Task: estimate the vdW-DF3-opt1 result for the point defect Mo(Nb) in C5Hf4Nb [I4/m] (1 in 4).
Answer: density of electronic states g(E) within roughly 0.4 eV on either side of the Fermi level 0.249 states/eV per atom

Q: What does LDA give for BaO6PbSn2 [P4/mmm]?
A: The calculated Eg is 0.68 eV.

Q: What does r2SCAN+D3(BJ)-ATM give for AlAu2Ti2Tl [P-4m2]?
A: The volume per atom is 19.8 A^3/atom.

Task: estimate the PET-OMat-S (machine-learned potential) result for In2GaS4 [P21/m] (remark: doubtful: it includes the strain energy of another functional's geometry).
Answer: enthalpy of mixing ΔH_mix from the R-3m end members In3S4 and Ga3S4 11.53 meV atom⁻¹

Task: estimate the PBEsol result for the neutral point defect Ti(Bi) in BiPd6Ti [P4/mmm] (32-atom cell).
Answer: density of electronic states g(E) within roughly 0.4 eV on either side of the Fermi level 0.471 states/eV per atom

Task: estimate the r2SCAN+D3(BJ) result for ordered Hf0.75Ti0.25SSe [P-3m1].
Answer: a-axis lattice constant 3.641 angstrom and unit-cell parameter c 24.03 angstrom

Task: estimate the PBEsol result for a neutral N vacancy (next to 4 Ga) in InGa2N2As [P3m1] (48-atom cell) (remark: doubtful: the moment doesn't fit the electron count, so bands are partly filled on this k-mesh).
Answer: net spin magnetisation per cell 0.553 μB and maximum site-projected spin moment 0.042 μB

Task: estimate the PBEsol result for Pb substituting for Al in Sr2CaPt7Al2 [R-3m] (25% Pb).
Answer: density of electronic states g(E) within roughly 0.4 eV on either side of the Fermi level 0.414 states/eV per atom

Q: What does r2SCAN+D3(BJ) give for Sn3S5Se [P31m]?
A: The hole effective mass mh* harmonically averaged over directions is 1.371 m₀.

Q: What does PBEsol give for the (001) HT-GePtTi surface [Pnma] (3.7 Å film)?
A: The density of electronic states g(E) within roughly 0.2 eV on either side of the Fermi level is 1.182 states/eV per atom.

Task: estimate the r2SCAN+rVV10 result for RhNi2Al3 [P4/mmm].
Answer: density of electronic states g(E) within roughly 0.2 eV on either side of the Fermi level 0.361 states/eV per atom

Task: estimate the PBEsol result for copper(I) tetrabromoaluminate (CuAlBr4) [C2].
Answer: a-axis lattice constant 8.118 angstrom, lattice constant b 10.43 angstrom, unit-cell parameter c 5.741 angstrom, crystal density 3.963 g/cm3, average nearest-neighbor distance 2.342 angstrom and average distance between Al and its 4 nearest neighbours 2.326 angstrom

Q: What does MACE-MPA-0+D3(BJ) (machine-learned potential) give for the (010) ordered Cd0.2Zn0.8S0.6Te0.4 surface [Imm2] (6.1 Å film)?
A: The specific surface energy is 0.52 J/m2.

Q: What does r2SCAN give for the neutral point defect V(Hf) (site 2 of 3) in CHf3N2Nb [Imm2] (35-atom cell)?
A: The average nearest-neighbor outward relaxation at the defect site is 0.046 angstrom and the maximum host-atom displacement is 0.082 angstrom.

Q: What does PBEsol give for a neutral Fe vacancy in Nb2FeB2 [P4/mbm] (30-atom cell)?
A: The density of electronic states g(E) within roughly 0.4 eV on either side of the Fermi level is 0.528 states/eV per atom, the spin polarization near EF is 36.82 %, the net spin magnetisation per cell is 7.627 μB and the maximum site-projected spin moment is 1.630 μB.

Q: What does HSE03 give for Co2Fe7 [P-3m1]?
A: The magnetization M is 2.54 μ_B/atom.